Calculated properties

With SOGGA, we obtain for monoclinic Ti6C3N (C2) (on the lattice of Zr6C3N) a calculated electronic band gap of 0.00 eV.
Calculations on LuTaS4 (P2/c) with PBE0 yield a calculated electronic band gap of 2.42 eV.
With PBEsol+SOC, we obtain for cubic RuNi3 (Pm-3m) a calculated electronic band gap of 0.00 eV.
Calculations on orthorhombic TaMoRh8 (Cmmm) (+2% biaxial strain in the (001) plane, other dimensions held) with r2SCAN yield a calculated electronic band gap of 0.00 eV.
Calculations on BaCa2Zn2CdIn (R3m) with LAK yield a calculated electronic band gap of 0.00 eV.
With HISS, we obtain for CePd2Al3In5 (Cm) a calculated electronic band gap of 0.00 eV.
Calculations on Rh3Co (Pm-3m) (+0.75% uniaxial strain along [110]) with PBEsol+DMFT yield a calculated electronic band gap of 0.00 eV.
Calculations on monoclinic Cd2Ge3O8 (C2/m) with HSE06 yield a calculated electronic band gap of 3.55 eV.